Calculated properties

Formula & Space group & System & Theory & Remark & Result \\
\hline
wurtzite GaN & P63mc & Cd on Ga's site next to S on N's site, charge 0, atom: Cd with 3 N at 2.14 to 2.15 Å and 1 S at 2.42 Å, part of the defect & PBEsol ΔSCF on r²SCAN geometries & such values missed their lab check, which had only other elements & core-level Cd 3d binding-energy shift (relative to Cd on Ga's site at charge -1) 0.74 eV \\
cadmium telluride (CdTe) & - & In$_\text{Cd}$-P$_\text{Te}$ associate, charge 0, atom: Cd with 1 P at 2.55 Å and 3 Te at 2.88 to 2.89 Å, 2.6 Å from the defect & HSE06 ΔSCF on r²SCAN geometries & such values missed their lab check, which had only other elements & core-level Cd 3d binding-energy shift (relative to the perfect crystal) -0.20 eV \\